DFT results

formula & symmetry & method & result \\
\hline
Hg₂PtSnSe₄ & I-4 & HSE06 with spin-orbit coupling & HSE06 band gap including spin–orbit coupling 0.00 eV; HSE06 topological band gap 0.00 eV \\
hexagonal GST124 & R-3m & HSE06 with spin-orbit coupling & HSE06 band gap including spin–orbit coupling 0.07 eV; E_inv (HSE06, negative for inverted bands) 0.07 eV; HSE06 topological band gap 0.00 eV \\
BaPb₂ & P-3m1 & HSE06 with spin-orbit coupling & HSE06 band gap including spin–orbit coupling 0.00 eV; E_inv (HSE06, negative for inverted bands) -2.88 eV; HSE06 topological band gap 0.00 eV \\
ordered Hg₀.₇₅Cd₀.₂₅O & I-42m & HSE06 with spin-orbit coupling & HSE06 band gap including spin–orbit coupling 0.10 eV; E_inv (HSE06, negative for inverted bands) -0.61 eV; HSE06 topological band gap 0.10 eV \\
SrSn₂Sb₂ & R-3m & HSE06 with spin-orbit coupling & HSE06 band gap including spin–orbit coupling 0.00 eV; E_inv (HSE06, negative for inverted bands) -0.04 eV; HSE06 topological band gap 0.00 eV \\
GeSbSe & P-3m1 & HSE06 with spin-orbit coupling & HSE06 band gap including spin–orbit coupling 0.00 eV; E_inv (HSE06, negative for inverted bands) -0.06 eV \\
SrSb2 & P21/m & HSE06 with spin-orbit coupling & HSE06 band gap including spin–orbit coupling 0.00 eV; E_inv (HSE06, negative for inverted bands) -0.84 eV; HSE06 topological band gap 0.00 eV \\
polonium dioxide (PoO₂) & P4₂/mmc & HSE06 with spin-orbit coupling & HSE06 band gap including spin–orbit coupling 0.00 eV; E_inv (HSE06, negative for inverted bands) -0.22 eV; HSE06 topological band gap 0.00 eV \\
PbHgO₃ & R-3c & HSE06 with spin-orbit coupling & HSE06 band gap including spin–orbit coupling 0.00 eV; E_inv (HSE06, negative for inverted bands) 0.22 eV \\
CsKSb & Pnma & HSE06 with spin-orbit coupling & HSE06 band gap including spin–orbit coupling 0.61 eV; E_inv (HSE06, negative for inverted bands) 0.61 eV \\
chalcopyrite cadmium tin arsenide & I-42d & HSE06 with spin-orbit coupling & HSE06 band gap including spin–orbit coupling 0.35 eV; E_inv (HSE06, negative for inverted bands) 0.35 eV \\
BiInS₂ & P-3m1 & HSE06 with spin-orbit coupling & HSE06 band gap including spin–orbit coupling 0.04 eV; E_inv (HSE06, negative for inverted bands) -0.29 eV; HSE06 topological band gap 0.04 eV \\